DFT results

Within DD-RSH-CAM, a substitutional Ni impurity at the Y site in monoclinic YAl₃N₄ (Cm) (an ordered alloy) (remark: the carriers may be the host's own; a charge may not be stable; this method missed its lab check) is found to have a highest stable charge state of 4 e. Within r2SCAN with HSE06 band edges, a substitutional Ti impurity at the Y site in Y₃Al₅O₁₂ garnet (remark: this method missed its lab check) is found to have a highest stable charge state of 1 e and a lowest stable charge state of -1 e. A substitutional H impurity at the O site in tetragonal zirconium(IV) silicate (ZrSiO₄) (I4₁/amd) was studied in r2SCAN with HSE06 band edges (remark: the carriers may be the host's own; a further charge may be stable; this method missed its lab check), where its highest stable charge state equals 1 e and its lowest stable charge state equals -1 e. Within r2SCAN with HSE06 band edges, a substitutional Au impurity at the C site in 3C-carborundum (remark: a further charge may be stable) is found to have a highest stable charge state of 3 e and a lowest stable charge state of 0.00 e. A substitutional Ag impurity at the Al site in cubic ordered In₀.₂₅Al₀.₇₅P (P-43m) (an ordered alloy) was studied in DD-RSH-CAM, where its highest stable charge state equals 1 e and its lowest stable charge state equals -2 e. Within DD-RSH-CAM, Y on Ge's site in cristobalite-like GeSe2 (I-42d) (remark: this method missed its lab check) is found to have a highest stable charge state of 1 e and a lowest stable charge state of -1 e. A substitutional B impurity at the N site in w-indium mononitride was studied in HSE06 (remark: this method missed its lab check), where its highest stable charge state equals 2 e and its lowest stable charge state equals 0.00 e. Zn_Sn point defect in suspended monolayer 1T-SnSe₂ was studied in dielectric-dependent range-separated hybrid r2SCAN (remark: a charge is only barely stable), where its most positive stable charge state equals 2 e and its most negative stable charge state equals -2 e. A substitutional La impurity at the Hf site in triclinic ordered Hf₀.₅Zr₀.₅O₂ (P-1) (an ordered alloy) was studied in HSE06 (remark: not checked against measurements), where its highest stable charge state equals 1 e and its lowest stable charge state equals -1 e. Interstitial Ti in ferroelectric LiTaO3 (R3c) was studied in DD-RSH-CAM (remark: a lower state may be missing; the guest may have taken a host atom's site; a further charge may be stable; this method missed its lab check), where its highest stable charge state equals 4 e and its lowest stable charge state equals 0.00 e. Within HSE06, Mn on Al's site in α-Al2O3 (R-3c) (remark: this method missed its lab check) is found to have a highest stable charge state of 1 e and a lowest stable charge state of -1 e. W on Al's site in GaAl7N8 (Cm) (an ordered alloy, on the 4b site with 4 N neighbours at a mean 1.89 Å) was studied in r2SCAN with HSE06 band edges, where its highest stable charge state equals 3 e. Ge on In's site beside a vacancy of Se in free-standing monolayer InSe was studied in HSE06, where its most positive stable charge state equals 1 e and its most negative stable charge state equals -1 e. Within HSE06, a substitutional Ru impurity at the Al site in monoclinic ordered Sc₀.₁₂₅Al₀.₈₇₅N (Cm) (an ordered alloy, on the 2a site with 4 N neighbours at a mean 1.91 Å) (remark: a charge may not be stable; the carriers may be the host's own) is found to have a highest stable charge state of 3 e. Within DD-RSH-CAM, a substitutional As impurity at the Sr site in cubic strontium titanium trioxide (remark: a further charge may be stable) is found to have a highest stable charge state of 1 e and a lowest stable charge state of 0.00 e. A substitutional N impurity at the Se site in monoclinic diarsenic triselenide (on the 4e site with 2 As neighbours at a mean 2.41 Å) was studied in r2SCAN+rVV10 with HSE06 band edges (remark: a further charge may be stable; this method missed its lab check), where its highest stable charge state equals 1 e and its lowest stable charge state equals -1 e.